{"compound": "YBi3Te6 (yttrium bismuth telluride)", "space_group": "P2_1/m", "method": "r2SCAN+rVV10", "EFG V_zz (Y) [×10²¹ V/m²]": -1.55, "Y quadrupolar asymmetry parameter η_Q": 0.28}
{"compound": "Nb-Mn-Ru compound Nb2Mn3Ru", "space_group": "P6_3/mmc", "method": "r2SCAN", "EFG V_zz (Nb) [×10²¹ V/m²]": -1.19, "Nb quadrupolar asymmetry parameter η_Q": 0.68, "magnitude of e²qQ/h at the Nb site [MHz]": 9.17, "highest ν_NQR(Nb) [MHz]": 1.47, "EFG V_zz (Mn) [×10²¹ V/m²]": 2.24, "Mn quadrupolar asymmetry parameter η_Q": 0.26}
{"compound": "O6RhSbSr", "space_group": "P312", "method": "r2SCAN", "EFG V_zz (Sb) [×10²¹ V/m²]": 4.96, "Sb quadrupolar asymmetry parameter η_Q": 0.00, "magnitude of e²qQ/h at the Sb site [MHz]": 65.1, "highest ν_NQR(Sb) [MHz]": 19.5, "EFG V_zz (O) [×10²¹ V/m²]": 7.45, "O quadrupolar asymmetry parameter η_Q": 0.93}
{"compound": "Bi4In2S9 (bismuth indium sulfide)", "space_group": "P-3c1", "method": "r2SCAN+rVV10", "EFG V_zz (In) [×10²¹ V/m²]": 0.95, "In quadrupolar asymmetry parameter η_Q": 0.00, "magnitude of e²qQ/h at the In site [MHz]": 17.8, "highest ν_NQR(In) [MHz]": 2.97}
{"compound": "Mn2SnF6 (manganese tin fluoride)", "space_group": "C2/m", "method": "r2SCAN+U", "EFG V_zz (Mn) [×10²¹ V/m²]": -1.58, "Mn quadrupolar asymmetry parameter η_Q": 0.75, "magnitude of e²qQ/h at the Mn site [MHz]": 12.6, "highest ν_NQR(Mn) [MHz]": 3.47, "EFG V_zz (Sn) [×10²¹ V/m²]": 6.29, "Sn quadrupolar asymmetry parameter η_Q": 0.38}
{"compound": "Ba2CuF2O2", "space_group": "I4/mmm", "method": "r2SCAN+U", "EFG V_zz (Ba) [×10²¹ V/m²]": -13.7, "Ba quadrupolar asymmetry parameter η_Q": 0.00, "magnitude of e²qQ/h at the Ba site [MHz]": 78.0, "highest ν_NQR(Ba) [MHz]": 39.0, "EFG V_zz (Cu) [×10²¹ V/m²]": -5.11, "Cu quadrupolar asymmetry parameter η_Q": 0.00}
{"compound": "Ca-Au-Ga compound Ca4AuGa", "space_group": "C2/c", "method": "r2SCAN", "EFG V_zz (Ga) [×10²¹ V/m²]": 6.68, "Ga quadrupolar asymmetry parameter η_Q": 0.34, "magnitude of e²qQ/h at the Ga site [MHz]": 27.6, "highest ν_NQR(Ga) [MHz]": 14.1}
{"compound": "KBa2P5 (potassium barium phosphide)", "space_group": "Cmc2_1", "method": "r2SCAN+rVV10", "EFG V_zz (K) [×10²¹ V/m²]": 0.91, "K quadrupolar asymmetry parameter η_Q": 0.34, "magnitude of e²qQ/h at the K site [MHz]": 1.32, "highest ν_NQR(K) [MHz]": 0.673}
{"compound": "Pd-Cu-Ag-Au compound PdCuAgAu", "space_group": "P4mm", "method": "r2SCAN", "EFG V_zz (Pd) [×10²¹ V/m²]": 2.41, "Pd quadrupolar asymmetry parameter η_Q": 0.00, "magnitude of e²qQ/h at the Pd site [MHz]": 38.4, "highest ν_NQR(Pd) [MHz]": 11.5, "EFG V_zz (Cu) [×10²¹ V/m²]": -0.32, "Cu quadrupolar asymmetry parameter η_Q": 0.00}
{"compound": "Mg-Ni-In compound Mg2Ni3In", "space_group": "P6_3/mmc", "method": "r2SCAN", "EFG V_zz (Mg) [×10²¹ V/m²]": -0.57, "Mg quadrupolar asymmetry parameter η_Q": 0.00, "magnitude of e²qQ/h at the Mg site [MHz]": 2.76, "highest ν_NQR(Mg) [MHz]": 0.829, "EFG V_zz (Ni) [×10²¹ V/m²]": -3.15, "Ni quadrupolar asymmetry parameter η_Q": 0.20}
{"compound": "La3Pd3Te4 (lanthanum palladium telluride)", "space_group": "I-43d", "method": "r2SCAN+rVV10", "EFG V_zz (La) [×10²¹ V/m²]": 4.47, "La quadrupolar asymmetry parameter η_Q": 0.00, "magnitude of e²qQ/h at the La site [MHz]": 22.3, "highest ν_NQR(La) [MHz]": 4.77, "EFG V_zz (Pd) [×10²¹ V/m²]": -2.81, "Pd quadrupolar asymmetry parameter η_Q": 0.00}
{"compound": "Sr-Pd-Bi compound Sr2Pd3Bi2", "space_group": "C2/m", "method": "r2SCAN+rVV10", "EFG V_zz (Sr) [×10²¹ V/m²]": 3.71, "Sr quadrupolar asymmetry parameter η_Q": 0.37, "magnitude of e²qQ/h at the Sr site [MHz]": 27.4, "highest ν_NQR(Sr) [MHz]": 4.51, "EFG V_zz (Bi) [×10²¹ V/m²]": -43.5, "Bi quadrupolar asymmetry parameter η_Q": 0.61}
{"compound": "MgMnRh2", "space_group": "P4/mmm", "method": "r2SCAN", "EFG V_zz (Mg) [×10²¹ V/m²]": -0.02, "EFG V_zz (Mn) [×10²¹ V/m²]": 0.20, "Mn quadrupolar asymmetry parameter η_Q": 0.90, "magnitude of e²qQ/h at the Mn site [MHz]": 1.57, "highest ν_NQR(Mn) [MHz]": 0.422, "EFG V_zz (Rh) [×10²¹ V/m²]": -1.86}
{"compound": "TiWSi (titanium tungsten silicide)", "space_group": "Pnma", "method": "r2SCAN", "EFG V_zz (Si) [×10²¹ V/m²]": -2.47, "Si quadrupolar asymmetry parameter η_Q": 0.26}
{"compound": "Ti-Ta-W compound Ti2TaW6", "space_group": "C2/m", "method": "r2SCAN", "EFG V_zz (Ti) [×10²¹ V/m²]": -1.27, "Ti quadrupolar asymmetry parameter η_Q": 0.83, "magnitude of e²qQ/h at the Ti site [MHz]": 7.57, "highest ν_NQR(Ti) [MHz]": 1.50, "EFG V_zz (Ta) [×10²¹ V/m²]": 10.7, "Ta quadrupolar asymmetry parameter η_Q": 0.51}
{"compound": "Mn-Co-Pt compound MnCo3Pt12", "space_group": "P4/mmm", "method": "r2SCAN", "EFG V_zz (Mn) [×10²¹ V/m²]": -0.19, "Mn quadrupolar asymmetry parameter η_Q": 0.00, "magnitude of e²qQ/h at the Mn site [MHz]": 1.51, "highest ν_NQR(Mn) [MHz]": 0.452}
{"compound": "O6TeTiZn", "space_group": "P-31c", "method": "r2SCAN", "EFG V_zz (Zn) [×10²¹ V/m²]": 0.27, "Zn quadrupolar asymmetry parameter η_Q": 0.00, "magnitude of e²qQ/h at the Zn site [MHz]": 0.783, "highest ν_NQR(Zn) [MHz]": 0.235, "EFG V_zz (Ti) [×10²¹ V/m²]": 2.91, "Ti quadrupolar asymmetry parameter η_Q": 0.00}
{"compound": "Ba4PbZr3O12 (barium lead zirconium oxide)", "space_group": "Im-3m", "method": "r2SCAN", "EFG V_zz (Ba) [×10²¹ V/m²]": 1.59, "Ba quadrupolar asymmetry parameter η_Q": 0.00, "magnitude of e²qQ/h at the Ba site [MHz]": 9.09, "highest ν_NQR(Ba) [MHz]": 4.54, "EFG V_zz (Pb) [×10²¹ V/m²]": 0.00, "EFG V_zz (Zr) [×10²¹ V/m²]": 0.92}
{"compound": "Ba-Ag-In compound Ba6AgIn3", "space_group": "P2_1/m", "method": "r2SCAN", "EFG V_zz (Ag) [×10²¹ V/m²]": 5.09, "Ag quadrupolar asymmetry parameter η_Q": 0.57}
{"compound": "Sc4FeRh", "space_group": "C2/c", "method": "r2SCAN", "EFG V_zz (Fe) [×10²¹ V/m²]": -3.74, "Fe quadrupolar asymmetry parameter η_Q": 0.15, "EFG V_zz (Rh) [×10²¹ V/m²]": 6.58, "Rh quadrupolar asymmetry parameter η_Q": 0.81}
{"compound": "Ca2IrCu3Ga4", "space_group": "P-4m2", "method": "r2SCAN", "EFG V_zz (Ca) [×10²¹ V/m²]": 0.38, "Ca quadrupolar asymmetry parameter η_Q": 0.79, "magnitude of e²qQ/h at the Ca site [MHz]": 0.374, "highest ν_NQR(Ca) [MHz]": 0.075}
{"compound": "AlAsSeZn", "space_group": "R3m", "method": "r2SCAN", "EFG V_zz (Zn) [×10²¹ V/m²]": -3.54, "Zn quadrupolar asymmetry parameter η_Q": 0.00, "magnitude of e²qQ/h at the Zn site [MHz]": 10.5, "highest ν_NQR(Zn) [MHz]": 3.14, "EFG V_zz (Al) [×10²¹ V/m²]": 1.61, "Al quadrupolar asymmetry parameter η_Q": 0.00}
{"compound": "ScCo5P2 (scandium cobalt phosphide)", "space_group": "Immm", "method": "r2SCAN", "EFG V_zz (Sc) [×10²¹ V/m²]": 1.95, "Sc quadrupolar asymmetry parameter η_Q": 0.11, "magnitude of e²qQ/h at the Sc site [MHz]": 10.4, "highest ν_NQR(Sc) [MHz]": 2.22, "EFG V_zz (P) [×10²¹ V/m²]": 2.63, "P quadrupolar asymmetry parameter η_Q": 0.76}
{"compound": "NaNdS2 (sodium neodymium sulfide)", "space_group": "R-3m", "method": "r2SCAN", "EFG V_zz (Na) [×10²¹ V/m²]": -0.02, "Na quadrupolar asymmetry parameter η_Q": 0.00, "magnitude of e²qQ/h at the Na site [MHz]": 0.050, "highest ν_NQR(Na) [MHz]": 0.025, "EFG V_zz (S) [×10²¹ V/m²]": -0.047, "S quadrupolar asymmetry parameter η_Q": 0.00}
{"compound": "Ag-Zn-Ga compound Ag4ZnGa5", "space_group": "C2/m", "method": "r2SCAN", "EFG V_zz (Zn) [×10²¹ V/m²]": -2.48, "Zn quadrupolar asymmetry parameter η_Q": 0.12, "magnitude of e²qQ/h at the Zn site [MHz]": 7.32, "highest ν_NQR(Zn) [MHz]": 2.19}
{"compound": "S3SbTl3", "space_group": "R3m", "method": "r2SCAN+rVV10", "EFG V_zz (S) [×10²¹ V/m²]": 10.3, "S quadrupolar asymmetry parameter η_Q": 0.31, "magnitude of e²qQ/h at the S site [MHz]": 17.3, "highest ν_NQR(S) [MHz]": 8.80}
{"compound": "ZnIn2S4 (indium zinc sulfide)", "space_group": "P2/m", "method": "r2SCAN+rVV10", "EFG V_zz (Zn) [×10²¹ V/m²]": -1.97, "Zn quadrupolar asymmetry parameter η_Q": 0.26, "magnitude of e²qQ/h at the Zn site [MHz]": 5.81, "highest ν_NQR(Zn) [MHz]": 1.72}
{"compound": "Zr-Rh-Ir-Al compound Zr3Rh2IrAl3", "space_group": "P-62m", "method": "r2SCAN", "EFG V_zz (Al) [×10²¹ V/m²]": -0.54, "Al quadrupolar asymmetry parameter η_Q": 0.28, "magnitude of e²qQ/h at the Al site [MHz]": 1.91, "highest ν_NQR(Al) [MHz]": 0.563}
{"compound": "CsGeS3Y", "space_group": "P2_1/m", "method": "r2SCAN+rVV10", "EFG V_zz (Cs) [×10²¹ V/m²]": -8.88, "Cs quadrupolar asymmetry parameter η_Q": 0.64, "magnitude of e²qQ/h at the Cs site [MHz]": 0.736, "highest ν_NQR(Cs) [MHz]": 0.151, "EFG V_zz (Y) [×10²¹ V/m²]": 1.81, "Y quadrupolar asymmetry parameter η_Q": 0.53}
{"compound": "SrNi5Si3 (strontium nickel silicide)", "space_group": "Cmcm", "method": "r2SCAN", "EFG V_zz (Sr) [×10²¹ V/m²]": 1.79, "Sr quadrupolar asymmetry parameter η_Q": 0.45, "magnitude of e²qQ/h at the Sr site [MHz]": 13.2, "highest ν_NQR(Sr) [MHz]": 2.17}
{"compound": "C16H12CdCl2N4O2", "space_group": "C2/c", "method": "r2SCAN+rVV10", "EFG V_zz (Cl) [×10²¹ V/m²]": -7.30, "Cl quadrupolar asymmetry parameter η_Q": 0.21, "magnitude of e²qQ/h at the Cl site [MHz]": 14.4, "highest ν_NQR(Cl) [MHz]": 7.27}
{"compound": "AsBa2F7", "space_group": "C2/c", "method": "r2SCAN", "EFG V_zz (Ba) [×10²¹ V/m²]": 13.5, "Ba quadrupolar asymmetry parameter η_Q": 0.84, "magnitude of e²qQ/h at the Ba site [MHz]": 77.0, "highest ν_NQR(Ba) [MHz]": 42.8, "EFG V_zz (As) [×10²¹ V/m²]": -17.1, "As quadrupolar asymmetry parameter η_Q": 0.15}